1. clean Pt(111) surface, reaction Ru(tmm)(CO)3 → Ru(tmm)(CO)2* + CO* (Ru(tmm)(CO)3 = tricarbonyl(trimethylenemethane)ruthenium) at a full inhibitor layer of butylphosphonic acid (bound by BuPO3H2 → PC4H10O3* + ½ H2; 4.8 per nm²), less one molecule per cell,, 1.67 nm² surface unit cell, gas-phase pressure of 10 Pa: transition-state theory on optB88-vdW//r²SCAN+rVV10 (remark: not checked against measurements; from a constrained structure, not a true saddle; the reference layer relaxed to a lower form; the top may be a constrained point on the way into the layer; with estimated vibrations) common logarithm of the forward reaction rate coefficient (per second, from the adsorbed state) at 250 °C -9.2
2. clean Cu(111) surface, reaction Ru(tmm)(CO)3 → Ru(tmm)(CO)2* + CO* (Ru(tmm)(CO)3 = tricarbonyl(trimethylenemethane)ruthenium) at a full inhibitor layer of 1-hexene (bound by BuCHCH2 → C6H11* + ½ H2; 2.7 per nm²), A = 1.48 nm² per cell: rev-vdW-DF2//r²SCAN+rVV10 (remark: not checked against measurements; the inhibitors move aside, over an unknown barrier) reaction energy from the separated reactants to the adsorbed products -0.03 eV
3. amorphous SiO2 with a surface F density of 4.1 nm⁻², reaction RuCp2 → Ru(C5H5)* + C5H5* (opening one of the surface's Si-O bonds; RuCp2 = bis(cyclopentadienyl)ruthenium), 1.45 nm² surface unit cell, gas-phase pressure of 10 Pa: transition-state theory on optB88-vdW//r²SCAN+rVV10 (remark: r2SCAN+rVV10 missed its lab check on sticking probabilities; one patch of a glass that a learned potential made; the product can fall back, so it assumes a further step that takes 1 s; the slab has a lower form) log10(net TOF / s⁻¹) at 150 °C, without competing reactions -40.4, log10(net TOF / s⁻¹) at 250 °C, without competing reactions -35.0, log10(net TOF / s⁻¹) at 350 °C, without competing reactions -31.3, log10(net TOF / s⁻¹) at 450 °C, without competing reactions -28.6
4. clean W(110) surface, reaction HfCp(OMe)3 → C8H13HfO3* + H* (by C-H scission; HfCp(OMe)3 = (cyclopentadienyl)trimethoxohafnium) at a full inhibitor layer of butanethiol (bound by BuSH → C4H9S* + ½ H2; 6.1 per nm²), 1.48 nm² surface unit cell, gas-phase pressure of 10 Pa: transition-state theory on rev-vdW-DF2//r²SCAN+rVV10 (remark: not checked against measurements; from a constrained structure, not a true saddle; the final products' energy is unknown; the inhibitors move aside, over an unknown barrier; with estimated vibrations) log10(net TOF / s⁻¹) at 150 °C, without competing reactions -72.4, log10(net TOF / s⁻¹) at 250 °C, without competing reactions -60.0, log10(net TOF / s⁻¹) at 350 °C, without competing reactions -51.6
5. amorphous MoO3 with 4.1 OH per nm² (a model of molybdenum's native oxide), carrying the product of Mo(MeCp)(CO)2(NO) → Mo(MeCp)(CO)(NO)* + CO, reaction Mo(MeCp)(CO)(NO)* + H2 → MoH(CO)(NO)* + MeCpH, 1.46 nm² surface unit cell, gas-phase pressure of 10 Pa: transition-state theory on r²SCAN+rVV10 (remark: not checked against measurements; its electronic state is in doubt; one patch of a glass that a learned potential made; the precursor's own reaction is doubtful) Arrhenius activation energy of the gaseous product's desorption step, 250 °C 1.07 eV, log10 of the pre-exponential factor for product desorption in s⁻¹ at 250 °C 17.9, log10 of the first-order rate constant for desorption of the gaseous product in s⁻¹ at 250 °C 7.6
6. clean Co(0001) surface, reaction Mo(NtBu)2(NMe2)2 → Mo(NtBu)(NMe2)2* + NtBu* (Mo(NtBu)2(NMe2)2 = bis(tert-butylimido)bis(dimethylamido)molybdenum), 1.47 nm² surface unit cell, gas-phase pressure of 10 Pa: transition-state theory on rev-vdW-DF2//r²SCAN+rVV10 (remark: this method missed its lab check on sticking probabilities; a higher saddle may lie on the way) log10(net TOF / s⁻¹) at 150 °C, without competing reactions 4.2, log10(net TOF / s⁻¹) at 250 °C, without competing reactions 4.1, log10(net TOF / s⁻¹) at 350 °C, without competing reactions 4.1, log10(net TOF / s⁻¹) at 450 °C, without competing reactions 3.9
7. amorphous WO3 with 4.1 OH per nm² (a model of tungsten's native oxide), carrying the product of O-H* + Ru(tmm)(CO)3 → O-Ru(CO)3(tmm·H)*, reaction Ru(CO)3(tmm·H)* + H2 → Ru(CO)2(tmm·H)(H2)* + CO, A = 1.46 nm² per cell: ωB97M-V//r²SCAN+rVV10 (remark: not checked against measurements; one patch of a glass that a learned potential made) reaction energy including product desorption, relative to the separated reactants 1.43 eV
8. bare TiN(100), dicobalt hexacarbonyl tert-butylacetylene adsorbed on a full inhibitor layer of butanethiol (bound by BuSH → C4H9S* + ½ H2; 5.6 per nm²), 1.78 nm² cell, gas at 10 Pa: transition-state theory on r²SCAN+rVV10 (remark: not checked against measurements; its electronic state is in doubt; the reference layer relaxed to a lower form; with estimated vibrations) log10 θ_eq of the intact molecule at 250 °C, neglecting reactions -10.2
9. bare cubic TaN(100), distorted, reaction Mo(cht)(CO)3 → MoC10H8O3* (in which its C bonds to the surface's N; Mo(cht)(CO)3 = tricarbonyl(cycloheptatriene)molybdenum), 1.54 nm² cell: rev-vdW-DF2//r²SCAN+rVV10 (remark: r2SCAN+rVV10 missed its lab check on barriers; a structure isn't fully relaxed; its electronic state is in doubt; the ideal slab's distortion is peculiar to this cell) energy of the transition state with respect to the separated reactants -1.63 eV
10. bare CoSi2(111), ending in a Si-Co-Si trilayer, reaction C4H9S* → C4H9* + S* at a full inhibitor layer of butanethiol (bound by BuSH → C4H9S* + H*; 3.6 per nm²), 1.10 nm² cell: transition-state theory on optB88-vdW//r²SCAN+rVV10 (remark: r2SCAN+rVV10 missed its lab check on layers' densities and losses; the products may lie far above their lowest places; with estimated vibrations) log10 of the backward rate constant (s⁻¹) at 250 °C -7.7
11. hydroxylated m-ZrO2(-111), bridging OH coverage 4.5 nm⁻², reaction O-H* + Ru(C6H6)(chd) → O-Ru(chd)(C6H6·H)* (Ru(C6H6)(chd) = (benzene)(1,3-cyclohexadiene)ruthenium), A = 1.33 nm² per cell: optB88-vdW//r²SCAN+rVV10 (remark: r2SCAN+rVV10 missed its lab check on barriers; a higher saddle may lie on the way; a lower path may exist) reaction barrier from the adsorbed state 2.09 eV, energy of the transition state with respect to the separated reactants 1.07 eV
12. w-CoO(0001) with a bridging OH density of 5.7 × 10¹⁴ cm⁻² (Co native oxide model), reaction [C6H6N]* + MoO2Cl2 → Cl* + [C6H6N]MoO2Cl at a full inhibitor layer of aniline (bound by aniline + OH* → C6H6N* + H2O; 3.6 per nm²), less one molecule per cell,, 1.40 nm² surface unit cell, gas-phase pressure of 10 Pa: transition-state theory on rev-vdW-DF2//r²SCAN+rVV10 (remark: not checked against measurements; other bonds change too; this method nearly closes the oxide's gap; with estimated vibrations) Arrhenius activation energy of the gaseous product's desorption step, 400 °C 1.43 eV, log10 of the first-order rate constant for desorption of the gaseous product in s⁻¹ at 400 °C 8.0
13. hydroxyl-covered (-111) face of monoclinic-phase HfO2 with 2.3 singly coordinated and 2.3 bridging OH species per nm², inhibitor layer of (dimethylamino)trimethylsilane (bound by SiMe3(NMe2) + H* → SiC3H9* + C2H7N), A = 1.31 nm² per cell: optB88-vdW//r²SCAN+rVV10 (remark: r2SCAN+rVV10 missed its lab check on layers' densities and losses) differential adsorption reaction energy per molecule, 0 → 0.8 molecules/nm² (negative = exothermic) -1.05 eV
14. clean Mo(110) surface, reaction C8H20NSi* + H2 → SiMe2(nBu)(NMe2) + H* at a full inhibitor layer of butyl(dimethylamino)dimethylsilane (bound by SiMe2(nBu)(NMe2) → SiC8H20N* + ½ H2; 2.0 per nm²), 1.54 nm² surface unit cell, gas-phase pressure of 10 Pa: transition-state theory on optB88-vdW//r²SCAN+rVV10 (remark: r2SCAN+rVV10 missed its lab check on layers' densities and losses; a barrierless path may exist; a higher saddle may lie on the way) log10 of the backward rate constant (s⁻¹) at 250 °C 7.6, log10 of the reaction probability per surface collision at 250 °C -3.7
15. Si(100)-(2×1) with Cl-Si-Si-Cl surface dimers (one Cl per dimer atom), reaction Hf(NEtMe)4 → Hf(NEtMe)3* + NEtMe* (opening one of the surface's Si-Si bonds; Hf(NEtMe)4 = tetrakis(ethylmethylamido)hafnium), 1.18 nm² surface unit cell, gas-phase pressure of 10 Pa: transition-state theory on HSE06-D3(BJ)//r²SCAN+rVV10 (remark: r2SCAN+rVV10 missed its lab check on sticking probabilities; a higher saddle may lie on the way; a lower path may exist; an electron probably moves on adsorption; crowded by its periodic images; with estimated vibrations) common logarithm of the forward reaction rate coefficient (per second, from the adsorbed state) at 250 °C -21.6
16. bare Ru(0001), reaction [C7H5O2]* + Ru(tmm)(CO)3 → [C7H5O2]Ru(tmm)(CO)2* + CO (Ru(tmm)(CO)3 = tricarbonyl(trimethylenemethane)ruthenium) at a full inhibitor layer of benzoic acid (bound by PhCOOH → C7H5O2* + ½ H2; 1.9 per nm²), 1.57 nm² cell: optB88-vdW//r²SCAN+rVV10 (remark: not checked against measurements; an unconfirmed saddle) energy of the transition state with respect to the separated reactants 1.02 eV, reaction barrier from the adsorbed state 1.75 eV